Calculated properties

hydrolysis of the Si-O bond of a Si(C2H5)(CH3)2-OSiH3 model cluster (silylated oxide or low-k film) under acidic attack by H3O⁺ in aqueous solution, 3 further explicit waters, etchant at 1 mol/L, direct path with no adduct / r2SCAN-D4/SMD//B3LYP-D4 (remark: this method missed its lab check; probably too high, as the hydronium must stay beside the bond) / reactant-complex free energy at 25 °C, referenced to the free reactants 31.6 kJ mol⁻¹ / Gibbs free energy of the transition state (Si–O formation, Si–O cleavage and 2 H transfers) relative to the separated reactants at 25 °C 106.1 kJ mol⁻¹ / ΔG of the product complex vs. separated reactants (25 °C) 48.1 kJ mol⁻¹
gaseous PFBr, name: bromofluorophosphorus / binary-encounter-Bethe (BEB) theory on G0W0 levels//ωB97X-D3(BJ) (remark: not checked against measurements) / total ionisation cross section σ_ion for 70 eV electrons 8.44 Å² / total ionisation cross section σ_ion for 100 eV electrons 8.14 Å² / total ionisation cross section σ_ion for 200 eV electrons 6.40 Å² / total ionisation cross section σ_ion for 500 eV electrons 3.75 Å² / total ionisation cross section σ_ion for 1000 eV electrons 2.27 Å²
amorphous ternary oxide containing indium and gallium in a mole ratio of 1 to 2, In atom (bonded to 5 O; 3.87 Å from the defect) at an O vacancy holding one H (charge -1; as H on metal; the missing O was bonded to 3 Ga; nearest metals Ga at 1.6 Å, In at 2.2 Å, Ga at 2.3 Å, Ga at 2.9 Å and Ga at 3.4 Å) / HSE06 on r2SCAN geometries (remark: such values missed their lab check, which had only other elements; a learned potential made the glass; metals trap two of the electrons, and in HSE06 such forms are almost never as stable as charge +1; the sign means little, as η is near 1) / C_Q (e²qQ/h) of ¹¹⁵In 327 MHz
the aqueous cleavage of the Si-C bond of Si(OH)3-C6H5 (a cluster model of a low-k film, as made or after a plasma) by acid hydrolysis with H3O⁺, 3 further explicit waters, etchant at 1 mol/L, direct path with no adduct / ωB97M-V/C-PCM//B3LYP-D4 (remark: this method missed its lab check; the change with temperature is unreliable; probably too high, as the hydronium must stay beside the bond) / log₁₀(k_TST/s⁻¹) per bond (80 °C, [etchant] = 1 M) -7.6 / log₁₀(k_TST/s⁻¹) per bond (160 °C, [etchant] = 1 M) -5.7
4H-SiC, defect pair of an Al-for-Si substitution and a C-on-Si antisite, in its lowest form at each charge / DD-r2SCAN (remark: not checked against measurements) / relaxation volume in charge state 0 -6.0 Å^3 / dE_f/dε for biaxial strain in the (001) plane, tension positive, q = 0 170 meV/% / strain sensitivity of the defect formation energy under [100] uniaxial tensile stress, signed minimum over orientations (q = 0) 50 meV/% / strain derivative of the defect formation energy for uniaxial stress along [100] (tensile strain positive), charge state 0, maximum over defect orientations 99 meV/%
decomposition of SiICH3* into SiCH3* and I* over Si/Ti-terminated TiSi2(131) in the C54 phase (lattice constants ordered a < b < c) / harmonic transition-state theory on optB88-vdW//rev-vdW-DF2 (remark: the same calculation in rev-vdW-DF2 missed its lab check on barriers) / log10 of the forward rate constant in s⁻¹ at 200 °C 11.3 / log10 of the forward rate constant in s⁻¹ at 300 °C 11.5 / log10 of the forward rate constant in s⁻¹ at 400 °C 11.6 / log10 kb (s⁻¹ per site, unit coverages) at 300 °C 3.5
Ru (space group P63/mmc), randomly placed Hf atoms on Ru sites, 3.1 per 100 lattice sites / DFT (PBEsol) / root mean square deviation (RMSD) of atomic positions from the lattice sites 0.04 angstrom / largest principal strain against the perfect crystal at equal volume, in any cell, uncertain by up to 2 points 0.2 %
baddeleyite-type HfO2, defect pair of an Al-for-Hf substitution and an O vacancy, on the O site with 3 Hf neighbours at a mean 2.08 Å, net spin 1 μB at charge 0 and 0 μB at charge -1, in a metastable form at charge -1 / r2SCAN meta-GGA / ΔQ (0/-1) 3.09 amu^½ Å / ΔR_max between charge states 0 and -1 0.19 angstrom
β-Si3N4(0001) with 6.0 F and 6.0 NH per nm², one impact of a neutral 50 eV Ar atom, incident along the normal, on a line that passes 0.15 Å from H 0.7 Å above the top and 0.52 Å from N 0.2 Å below the top, slab at 0 K / r2SCAN molecular dynamics (remark: not checked against measurements; one trajectory, not a mean) / kinetic energy of the scattered Ar 4.13 eV / fraction of incident energy retained by the reflected Ar 8.3 % / kinetic energy of the H ejected from the front 5.24 eV / exit angle of the H ejected from the front (from the normal) 56 degrees / exit angle of the scattered Ar from the surface normal 9 ° / scattering angle of reflected Ar relative to the incident direction 171 °
the gas-phase protolysis TaBr2I3 + HI → TaBrI4 + HBr / PBE0-D3(BJ)//ωB97X-D3(BJ) (remark: the same calculation in ωB97M-V missed its lab check on activation energies) / H(TS) − H(separated reactants) at 298 K on the singlet (S = 0) surface 12.4 kJ mol⁻¹
amorphous InGaZnO4 with 6.9 OH per nm², band of the Ga-O stretch of OH bonded to Ga and W (mixed with the antisymmetric W-F stretch of F bonded to W; Ga-F stretch of F bonded to Ga and W; one mode per cell) at the reacting site after the step O-H* + WF6 → O-WF5* + HF, 1.2 nm² cell / DFT (PBEsol) (remark: not checked against measurements; one small patch, and a learned potential made the glass; the product may have lower forms) / infrared intensity per cell for polarization perpendicular to the surface 3.2 km/mol
amorphous In-Ga-Zn-O (In:Ga:Zn = 5:1:6), O atom (bonded to 1 In, 1 Ga and 2 Zn; 2.47 Å from the defect) at an O vacancy with one H 2.7 Å away (charge -1; as H on metal; the missing O was bonded to 2 In and 2 Zn; the metals nearest to the vacant site are In at 1.7 Å, Zn at 1.9 Å, In at 2.0 Å, Zn at 2.7 Å and Ga at 3.6 Å) / r2SCAN meta-GGA (remark: not checked against measurements; a learned potential made the glass; it may ionize in a larger cell; metals trap two of the electrons, and in HSE06 such forms are almost never as stable as charge +1; without the cell's charged background, about 0.2 eV higher per unit of positive charge; with the core hole its sign may differ) / initial-state contribution to the O 1s binding energy shift from the average over O atoms in the defect-free film 0.02 eV / change in the atom's initial-state O 1s binding energy on introducing the defect -0.12 eV
bare RuO2(110), ordered monolayer of the sulfonic acid C8H18O3S (R-SO3H → RSO3* + H*, R = octyl, H* on a surface anion), 3.4 molecules per nm², 2 per cell / BEEF-vdW on rev-vdW-DF2 geometries (remark: not checked against measurements; r2SCAN+rVV10's magnetism here may be an artefact; without spin, though the layer may be magnetic) / reaction energy per molecule relative to the uncoated surface and gas-phase molecules (negative = favorable) -2.51 eV
(101) surface of α-cristobalite SiO2 with a single-silanol density of 4.9 nm⁻², O atom (in a molecule with no bond to the surface; bonded to B and C; accepting an H bond from O; one of 3 alike) of intact adsorbed B(OEt)3, coverage 0.61 per nm² / PBEsol ΔSCF on r2SCAN+rVV10 geometries (remark: not checked against measurements) / core-level O 1s binding-energy shift (relative to O bonded to B and C in gaseous B(OEt)3) 0.86 eV
amorphous-phase LaAlO3, reaction Al-O + CH3OH → Al-OCH3 + H-O of one molecule with one Al-O bond, at one 1.75 Å bond picked as typical, with the attacked Al bonded to 4 O, and the leaving O to 2 Al and 2 La at angles of 85°, 121° and 126° to the bond / r2SCAN+rVV10 (remark: a learned potential made the glass; other bonds change too; the attacked bond doesn't fully break; a higher saddle may lie on the way) / ZPE(TS) − ZPE(free gas) − ZPE(empty glass) 0.11 eV
Si, defect pair of a substitutional Au atom and a substitutional Ge atom, net spin 3 μB at charge 0 and 2 μB at charge -1, in a metastable form at charge -1 / DD-r2SCAN (remark: the spin is unsure; the pair isn't bound at some charges; such barriers missed their lab check, and real ones can be far lower) / activation barrier for capture of an electron at charge 0, Marcus model 0.10 eV / Marcus hole-capture barrier, q = -1 0.63 eV